{"compound": "a-InGaZnO4 at a low density of 5.24 g/cm³", "system": "Ga atom (bonded to 4 O; 3.94 Å from the defect) at an O vacancy holding one H (charge -1; as H on metal; the missing O was bonded to 2 In and 2 Zn; nearest metals In at 1.5 Å, In at 2.1 Å, Zn at 2.5 Å, Zn at 2.6 Å and Ga at 3.9 Å)", "method": "LAK on r²SCAN geometries", "remark": "such values missed their lab check; a learned potential made the glass; metals trap two of the electrons, and in HSE06 such forms are almost never as stable as charge +1", "⁷¹Ga quadrupolar coupling constant C_Q [MHz]": 11.4}
{"compound": "diamond cubic Si", "space_group": "Fd-3m, no. 227", "system": "Y_{Si} defect, charge state +1, Y relaxed off-center", "method": "HSE06 (partly with r²SCAN force constants) + T-matrix", "remark": "not checked against measurements; rough, as its electronic state depends on the k-points", "phonon frequency at the scattering resonance [THz]": 1.9}
{"compound": "3C-SiC", "space_group": "F-43m", "system": "N on C's site next to a vacancy of C, in its lowest form at each charge", "method": "DFT-HSE06", "remark": "not checked against measurements", "(0/-1) charge transition level above the VBM at -1.5% hydrostatic volume change [eV]": 2.186, "(0/-1) charge transition level above the VBM at +1.5% hydrostatic volume change [eV]": 2.142, "CTL (0/-1) from the valence band edge at -1% strain, [110] uniaxial loading, most favourable orientation [eV]": 2.099, "CTL (0/-1) from the valence band edge at +1% strain, [110] uniaxial loading, most favourable orientation [eV]": 2.124}
{"compound": "surface reaction CH2C_ads → CHC_ads + H_ads on single-crystal Co(0001)", "method": "rev-vdW-DF2", "remark": "not checked against measurements", "reaction energy at infinite separation of the adsorbed species [eV]": -0.21}
{"compound": "the reaction IrO(CH2CHCHCH2)* → Ir(CH2CHCHCH2)* + O* on Ir(211)", "method": "r²SCAN+rVV10//rev-vdW-DF2", "remark": "the same calculation in rev-vdW-DF2 missed its lab check; the barrier may be far too high, as the path may not begin at the reactant's lowest pose", "activation energy (Ea) relative to the adsorbed reactant state [eV]": 0.69}
{"compound": "polar Pca2₁ phase of HfO2 with 6.25 cat.% Gd and compensating vacancies on 1.56% of O sites", "system": "one Hf30Gd2O63 quasi-random supercell as a single-domain (111) film, equibiaxial strain of +1%, Voigt axes set with 1 on the long axis and 3 on the polarization vector counted from the fluorite structure", "method": "DFT-PBEsol", "remark": "not checked against measurements", "clamped-film piezoelectric coefficient d33,f along the film normal [pm/V]": -1.21}
{"compound": "Lu(OH)2⁺ formation via neutral loss of OH from Lu(OH)3⁺ in the gas phase", "method": "ωB97M-V//ωB97X-D3(BJ)", "remark": "not checked against measurements", "dissociation energy D_0 [eV]": 1.39}
{"compound": "amorphous phase of In-Ga-Zn-O with 2:2:1 cation stoichiometry", "system": "Ga atom (with a share of the trapped electrons; neighbours O at 1.92, 1.95 and 2.05 Å; nearest metal In at 2.72 Å; 3.22 Å from the defect) at interstitial H (charge -1; as a hydroxyl; nearest metals Zn at 2.6 Å, In at 2.7 Å, In at 2.8 Å, In at 3.0 Å and Ga at 3.2 Å)", "method": "r²SCAN ΔSCF", "remark": "not checked against measurements; a learned potential made the glass; metals trap two of the electrons, and in HSE06 such forms are almost never as stable as charge +1; includes a lasting rearrangement of the glass; without the cell's charged background, about 0.2 eV higher per unit of positive charge", "Ga 2p binding energy relative to the average for gallium in the defect-free film [eV]": -0.57}
{"compound": "rhombohedral Sb2Te3", "system": "Cl_{i} defect", "method": "DFT-HSE06", "remark": "this charge state isn't settled", "nearest-neighbour Cl–Te distance, charge state -1 [angstrom]": 3.09}
{"compound": "the reaction SiO* → O* + Si* on Al/Sc-terminated Al3Sc(111)", "method": "optB88-vdW//rev-vdW-DF2", "remark": "not checked against measurements", "reaction energy at infinite separation of the adsorbed species [eV]": -1.32}
{"compound": "clean RuAl(110)", "system": "Al atom (bonded to 3 C, and to 2 Ru and Al of the surface) of intact adsorbed AlMe3, at a coverage of 1.00/nm²", "method": "r²SCAN ΔSCF on r²SCAN+rVV10 geometries", "remark": "its lab check passed, but had no case like this", "XPS chemical shift of Al 2p3/2 from the substrate component [eV]": 1.13, "ΔBE_initial(Al 2p3/2) vs. substrate peak [eV]": 0.65, "screening component of the substrate-referenced aluminum 2p3/2 binding-energy shift [eV]": 0.48}
{"compound": "wurtzite GaN", "space_group": "P63mc", "system": "vacancy of N next to interstitial H, net spin 1 μB at charge +1 and 0 μB at charge 0", "method": "DFT-HSE06", "remark": "one charge is never the lowest (negative U); such values missed their lab check", "FWHM at 0 K of the luminescence from hole capture by a centre of charge 0 [eV]": 0.44}
{"compound": "freestanding (101)-oriented tetragonal HfO2 (P42/nmc) thin film with a thickness of 10 cation layers", "system": "indices based on a 3.6 × 3.6 × 5.2 Å unit cell, bare surfaces", "method": "PBEsol on r²SCAN+rVV10 geometries", "remark": "not checked against measurements", "E_surf (mean of both faces) [J/m^2]": 1.24, "energy measured from that of the bulk P21/c monoclinic structure [meV per cation]": 307.9, "bulk energy difference ΔE, parent phase minus monoclinic (P21/c) phase [meV per cation]": 134.8, "magnitude of the vacuum-level step across the film [eV]": 0.00}
{"compound": "polar orthorhombic (Pca21) Hf0.5Zr0.5O2 with Gd on 6.25% of the cation sites, Si on 3.12% of the cation sites and compensating vacancies on 1.56% of the O sites", "system": "stress-free, one quasi-random Zr15Hf14Gd2SiO63 cell, lowest unconstrained path found for polarization reversal in 32 formula units", "method": "DFT-r2SCAN", "remark": "not checked against measurements", "barrier height for polarization switching [meV per formula unit]": 22.9}
{"compound": "amorphous ternary oxide containing gallium and zinc in a mole ratio of 1 to 2", "system": "Ga atom (with a share of the trapped electrons; neighbours O at 1.81, 1.93 and 1.93 Å; nearest metal Ga at 2.52 Å; 1.5 Å from the defect) at an O vacancy (charge 0; the missing O was bonded to 2 Ga and 1 Zn; nearest metals Ga at 1.5 Å, Ga at 1.6 Å, Zn at 2.0 Å, Zn at 2.7 Å and Zn at 3.6 Å)", "method": "HSE06 on r²SCAN geometries", "remark": "such values missed their lab check; a learned potential made the glass", "⁷¹Ga quadrupolar coupling constant C_Q [MHz]": 25.0, "η (EFG)": 0.82}
{"compound": "bilayer of H-MoSTe (S-Mo-Te from the bottom) on WSe2 in AbA AcA stacking", "system": "stacking notation starts at the bottom, capitals mark anions, common in-plane lattice imposed on the layers", "method": "optB86b-vdW", "remark": "not checked against measurements", "ΔV (top vacuum − bottom vacuum) [mV]": 1377.5}
{"compound": "gaseous InMe2(iBu)⁺", "system": "doublet, cation of: isobutyldimethylindium", "method": "ωB97X-D3(BJ)", "zero-point energy EZP [eV]": 5.233}
{"compound": "orthorhombic antipolar polymorph of Hf0.5Zr0.5O2 with Pbca symmetry", "system": "-2% biaxial strain relative to the polar phase's (111) plane, lowest-energy orientation for this phase, one Hf16Zr16O64 SQS cell", "method": "HSE06 on r²SCAN+rVV10 geometries", "remark": "not checked against measurements", "film energy relative to the polar orthorhombic phase (Pca2_1) film [meV per formula unit]": -17.8}
{"compound": "aqueous oxidation of the Si-H bond of Si(SiH3)3-H (a cluster model of silicon) by H2O2 with HCl", "system": "3 extra explicit H2O, preassociated etchant at 1 mol/L, concerted oxidation", "method": "PBE0-D3(BJ)/SMD//B3LYP-D4", "remark": "this method missed its lab check; the change with temperature is unreliable", "log10 of the pseudo-first-order Eyring rate constant per bond in s⁻¹ at 80 °C and 1 mol/L preassociated etchant": -5.9}
{"compound": "the aqueous conversion of [Ni(C3H6NO3)(H2O)4]⁺ (octahedral, triplet, ligand bound by 1 amine N and 1 carboxyl O, protonated at alcohol O) to [Ni(C3H6NO3)(H2O)3]⁺ (octahedral, triplet, ligand bound by 1 alcohol OH, 1 amine N and 1 carboxyl O, protonated at coordinated alcohol O)", "system": "balanced by liquid water; ligand, in any protonation state: L-serinate", "method": "PBE0-D3(BJ)/SMD//B3LYP-D4 with no outer waters", "remark": "not checked against measurements", "standard-state Gibbs free energy change (25 °C) [kJ mol⁻¹]": 0.2}
{"compound": "formation of HCl and SiF(SiH3)3 from HF and SiCl(SiH3)3 in aqueous solution", "system": "undissociated species, c = 1 mol/L, pure H2O as implicit solvent only", "method": "DLPNO-CCSD(T)/CBS//B3LYP-D4 plus ωB97M-V/SMD solvation", "remark": "checked against only a few measurements; the continuum hydrates HF too weakly", "Gibbs free energy change for the reaction at 25 °C [kJ mol⁻¹]": -6.7}
{"compound": "AlN(0001), with NH2 on three in four of the top Al atoms and NH3 on the rest", "system": "reaction N-H* + MoO2Cl2 → N-MoOCl2(OH)*, 1.00 nm² cell", "method": "HSE06-D3(BJ)//r²SCAN+rVV10", "remark": "not checked against measurements; other bonds change too; the polar slab has an unscreened field", "ΔEr for forming the adsorbed products from the non-interacting reactants, with the surface annealed [eV]": -1.31}
{"compound": "RuCl4* + SiI3* → RuCl3* + SiClI3* on Ru/Si-terminated RuSi(110) (CsCl-type)", "method": "r²SCAN+rVV10//rev-vdW-DF2", "remark": "this method puts whole depositions too far uphill", "reaction energy at infinite separation of the adsorbed species [eV]": 1.29}
{"compound": "cyclo-C(CHC)CH(O)CHCHCHCH_ads at the Ru(10-15) surface", "method": "r²SCAN+rVV10//rev-vdW-DF2", "remark": "the same calculation in rev-vdW-DF2 missed its lab check", "ΔE_form with CH4, H2O and H2 gases as the energy reference [eV]": 7.03}